Task: estimate the DFT-r2SCAN result for Cr5N6 [#193].
Answer: ε″ (interband, 0.5 eV) 4.2, ε″ (interband, 0.75 eV) 13, ε″ (interband, 1 eV) 12, ε″ (interband, 1.25 eV) 18, ε″ (interband, 1.5 eV) 21 and ε″ (interband, 2 eV) 20